Crystal  Space group  System  Functional  Remark  Formation energy from the elements [eV per atom]  measured
rhombohedral Cd5 Sn1  R32  -  PET-OMat-S (machine-learned potential)  -  0.03  -
monoclinic Pt1 S4 Zr1  P2/m  -  DFT (LDA)  doubtful: it includes the strain energy of another functional's geometry  -1.00  -
orthorhombic ordered CdS0.4Se0.4Te0.2  Imm2  -  DFT (LDA)  -  -0.54  -
rhombohedral In4 N1 P3  R3m  -  DFT-PBE  -  -0.03  -
rhombohedral C1 O1 Ti1 W1  R3m  -  DFT-PBEsol  -  -1.16  -
rhombohedral ordered K0.5Li0.5NbO3  R32  -  DFT-PBEsol  -  -2.59  -
CuBiSe2  R3m  -  AM05  -  -0.03  CuBiSe2 (phase not stated): formation enthalpy = -105.9 kJ/mol (298 K, EMF)
tetragonal Bi1 Ca4 O1 Sb1  I4mm  -  DFT-PBE  -  -1.57  -
h-BN  -  relaxed from P63/mmc  MACE-MPA-0 (machine-learned potential)  doubtful: it includes the strain energy of another functional's geometry  -1.33  formation enthalpy = -254.4 kJ/mol (hexagonal, 298 K)
trigonal Mo1 S4 V1  P-3m1  -  PBE+D3(BJ)  -  -1.01  -
triclinic In2 N5 Sc2 Y1  P1  -  DFT-PBEsol  -  -1.08  -
orthorhombic Nb1 O4 Ti1  Pmn21  -  SevenNet-l3i5 (machine-learned potential)  -  -2.71  -
tetragonal Ag1 Gd1 S1 Se1  I41md  -  SevenNet-l3i5 (machine-learned potential)  -  -1.26  -
monoclinic Na4 Ni1 O3  Cc  -  PBE+U  -  -1.38  -
SiGe  R-3m  -  WC  -  0.02  -
RbVO2F2  Pnma  -  PBE+U  -  -2.71  -
orthorhombic ordered Ti0.5Hf0.5Si0.5Ge0.5  Pmm2  -  PET-OMAD-S (machine-learned potential)  -  -0.53  -
monoclinic ordered Mg0.25Cd0.5Zn0.25Te  Cm  -  MACE-MPA-0+D3(BJ) (machine-learned potential)  -  -0.46  -
rhombohedral As1 Cl1 Cs1 La1  R3m  -  PET-OMAD-S (machine-learned potential)  -  -1.47  -
trigonal Ga2 Ge1 Sb2 Te7  P-3m1  -  rev-vdW-DF2  -  -0.14  -
orthorhombic Cd1 Ga2 Sb2  Cmmm  -  r²SCAN+D3(BJ)  -  0.20  -
W3Mo  P2/m  -  RPBE  doubtful: it includes the strain energy of another functional's geometry  0.00  -
tetragonal Al1 Cu1 Ni1 Ti1  P4mm  -  DFT-PBEsol  -  -0.37  -
rhombohedral Ag1 Nb1 P2  R-3m  -  PET-MAD-S 1.6 (machine-learned potential)  doubtful: it relaxed to a cell whose proportions differ from the given one's by over 8%  -0.23  -
orthorhombic Ga2 Nb3 Ti3  Pmm2  -  DFT-PBE  doubtful: it includes the strain energy of another functional's geometry  -0.24  -
LiAgCu  Imma  -  DFT (LDA)  doubtful: it includes the strain energy of another functional's geometry  -0.01  -
cubic ordered Mg0.5Zn0.5Al2O4  F-43m  -  MACE-MPA-0+D3(BJ) (machine-learned potential)  -  -3.03  -
cubic Br3 Li1 Pb1  Pm-3m  -  DFT-PBEsol  -  -0.93  -
trigonal Hf1 S1 Te3 W1  P3m1  -  rVV10  -  -0.37  -
rhombohedral Bi1 Ge1 Sb1 Se4  R3m  -  r²SCAN+rVV10  doubtful: it includes the strain energy of another functional's geometry  -0.30  -
trigonal Ni2 O1 Te1  P3m1  -  DFT-PBE  doubtful: it includes the strain energy of another functional's geometry  -0.17  -
hexagonal ordered RuSn0.5Si0.5  P-6m2  -  PET-OMat-S (machine-learned potential)  -  -0.01  -